Within optB88-vdW//rev-vdW-DF2, the reaction iPr-amd* → CH3CH(CH2)NC(CH3)NCH(CH3)CH3* + H* on Ni/Si-terminated NiSi(010) (axes b < a < c) (iPr-amd: N,N'-diisopropylacetamidinate) (remark: the same calculation in rev-vdW-DF2 missed its lab check) is found to have an energy barrier for the surface reaction from the adsorbed initial state of 1.09 eV.

the surface reaction OC(O)CC(O)O_ads → CC(O)O_ads + CO2_ads over Ir(100) was studied in rev-vdW-DF2 (remark: this method missed its lab check), where its energy barrier for the surface reaction from the adsorbed initial state equals 1.19 eV.

the reaction MoO2(acac)2* → MoO2(acac)* + acac* on Mo(321) precovered with 5.4 CH3 per nm² (1.67 nm² cell, acac: acetylacetonate) was studied in r2SCAN+rVV10//rev-vdW-DF2 (remark: the same calculation in rev-vdW-DF2 missed its lab check on clean surfaces' barriers; the layer rearranges into a higher form than its reference, and a lower one may exist; the barrier may be far too high, as the path may not begin at the reactant's lowest pose; the search may have missed a lower arrangement of the layer; DFT didn't follow the whole path), where its energy barrier for the surface reaction from the adsorbed initial state equals 1.43 eV.

the reaction CH3CH(CH3)OH* → CH3CH(CH3)O* + H* on Ru(0001) precovered with 2.0 CH2CHCHCH2 per nm² (1.02 nm² cell) was studied in RPBE//rev-vdW-DF2 (remark: the reactant is unbound in this method, so this means little), where its energy barrier for the surface reaction from the adsorbed initial state equals 0.71 eV.

Within r2SCAN+rVV10//rev-vdW-DF2, Al(N(CH3)2)(CH3)* ⟶ Al(CH3)* + N(CH3)2* over the Al termination of D023-type ZrAl3(110) (remark: the same calculation in rev-vdW-DF2 missed its lab check) is found to have an energy barrier for the surface reaction from the adsorbed initial state of 0.78 eV.

the elementary step SiH3CH3* + * → CH3* + SiH3* on Si-terminated Mo5Si3(110) was studied in RPBE//rev-vdW-DF2 (remark: it probably has a faster way to split), where its energy barrier for the surface reaction from the adsorbed initial state equals 1.95 eV and its Ea,app (from the gas-phase reactant) equals 1.45 eV.

the elementary step CH3C(CH3)NCCH3* + * → CH3C(CH3)N* + CH3C* on Al-terminated Ni2Al3(10-11) was studied in r2SCAN+rVV10//rev-vdW-DF2 (remark: the same calculation in rev-vdW-DF2 missed its lab check), where its energy barrier for the surface reaction from the adsorbed initial state equals 0.89 eV.

CH3CH2CH2(ads) → CH3CH2CH(ads) + H(ads) on tetragonal MoSi2(110) (Mo/Si termination) was studied in RPBE//rev-vdW-DF2, where its energy barrier for the surface reaction from the adsorbed initial state equals 0.78 eV.

Within r2SCAN+rVV10//rev-vdW-DF2, the TaF5* → TaF4* + F* step on Al-terminated Al3Ta(110) at a C2H5 precoverage of 2.9 nm⁻² (supercell area of 1.4 nm²) (remark: the same calculation in rev-vdW-DF2 missed its lab check on clean surfaces' barriers) is found to have an energy barrier for the surface reaction from the adsorbed initial state of 0.10 eV, a reverse reaction barrier with respect to separately adsorbed products of 0.12 eV, an Ea,app (from the gas-phase reactant) of -2.38 eV and a change in transition-state energy from the clean surface, with both energies relative to the gas of 0.04 eV.

Within rev-vdW-DF2, Al(C2H5)3F* dissociation into Al(C2H5)2F* and C2H5* on the Al/Ru-terminated RuAl(110) surface (remark: this method missed its lab check; a bond is so stretched that an adsorbate may be little more than its pieces) is found to have an energy barrier for the surface reaction from the adsorbed initial state of 0.04 eV.

Within RPBE//rev-vdW-DF2, the reaction Al(CH3)2Cl* → Al(CH3)Cl* + CH3* on Al-terminated γ-TiAl(110) precovered with 6.6 I per nm² (supercell area of 1.37 nm²) (remark: the surface itself rearranges; the layer rearranges into a higher form than its reference, and a lower one may exist; an adsorbed state may be short-lived; the saddle has no imaginary mode on a rigid slab; may include a further rebuilding of the surface; the reactant is unbound in this method, so this means little) is found to have an energy barrier for the surface reaction from the adsorbed initial state of 2.95 eV.

the transfer of one hydrogen atom from adsorbed Mo(NH3)(CO)5 to the Mo/N-terminated β-Mo2N(001) surface to leave adsorbed Mo(NH2)(CO)5 was studied in RPBE//rev-vdW-DF2 (remark: only an estimate, as no saddle converged), where its energy barrier for the surface reaction from the adsorbed initial state equals 2.13 eV.

Within rev-vdW-DF2, the reaction Ni(acac)2* → Ni(acac)* + acac* on Al/Ni-terminated NiAl(110) precovered with 21.9 Ni per nm² (1.64 nm² cell, acac: acetylacetonate) (remark: this method missed its lab check on clean surfaces' barriers; the program warned about an electronic state; only an estimate, as no saddle converged) is found to have an energy barrier for the surface reaction from the adsorbed initial state of 0.89 eV.

the reaction Al(CH3)2(Cp)* → Al(CH3)2* + (Cp)* on Al-terminated θ-CuAl2(001) was studied in rev-vdW-DF2 (remark: this method missed its lab check; an adsorbate's ring lies on the surface, and has nearly left its metal; DFT didn't follow the whole path), where its energy barrier for the surface reaction from the adsorbed initial state equals 0.17 eV.

the reaction IrCl(CO)3* → IrCl(CO)2* + CO* on Si-terminated IrSi(011) (axes b < a < c) precovered with 7.6 Si per nm² (supercell area of 1.57 nm²) was studied in RPBE//rev-vdW-DF2 (remark: an adsorbed state may be short-lived; it may split as it lands; only an estimate, as no saddle converged), where its energy barrier for the surface reaction from the adsorbed initial state equals 0.35 eV.

Within r2SCAN+rVV10//rev-vdW-DF2, the reaction SiH* → H* + Si* on Si-terminated Mo3Si(110) precovered with 14.8 Si per nm² (1.35 nm² cell) (remark: the same calculation in rev-vdW-DF2 missed its lab check on clean surfaces' barriers; an adsorbed state may be short-lived; the layer has a lower arrangement that the search missed) is found to have an energy barrier for the surface reaction from the adsorbed initial state of 0.86 eV.